Q: What does r²SCAN+rVV10 give for Bi1 La2 Mg1 in P4/mmm, #123?
A: The Bi 6p orbital occupancy per atom is 3.7 and the band center ε_6p − E_F of occupied Bi states is -2.48 eV.

Q: What does r²SCAN+rVV10 give for Ac4 Br2 Ni1 Rh1 in P2/m, #10?
A: The Ac 6d orbital occupancy per atom is 2.0, the band center ε_6d − E_F of occupied Ac states is -2.35 eV, the Ac 5f orbital occupancy per atom is 0.3, the band center ε_5f − E_F of occupied Ac states is -2.60 eV, the Ni 3d orbital occupancy per atom is 8.8 and the band center ε_3d − E_F of occupied Ni states is -2.23 eV.

Task: estimate the r²SCAN+rVV10 result for Bi4 In2 S9 in P-3c1, #165.
Answer: Bi 6s orbital occupancy per atom 2.0, occupied Bi 6s band centre relative to the VBM -10.22 eV, Bi 6p orbital occupancy per atom 2.1, In 5s orbital occupancy per atom 0.9, occupied In 5s band centre relative to the VBM -6.69 eV and In 5p orbital occupancy per atom 1.6

Task: estimate the r2SCAN result for Cs3Pb2MgF9 in P-3m1.
Answer: Cs 5p orbital occupancy per atom 5.9, occupied Cs 5p band centre relative to the VBM -6.49 eV, Pb 6s orbital occupancy per atom 1.9, occupied Pb 6s band centre relative to the VBM -4.81 eV, Pb 6p orbital occupancy per atom 0.7 and occupied Pb 6p band centre relative to the VBM -3.94 eV